Simulation summary

With HSE06 hybrid DFT, we obtain for a F-on-O substitution in alpha-NbO2 (space group I41/a) (Wyckoff position 16f, coordinated by 3 Nb at 2.08 Å on average) a distance from the F atom to its nearest neighbour, Nb (charge +1) of 2.12 Å, a displacement of the F atom from the lattice site (charge +1) of 0.03 Å, a distance from the F atom to its nearest neighbour, Nb (charge 0) of 2.14 Å and a displacement of the F atom from the lattice site (charge 0) of 0.07 Å.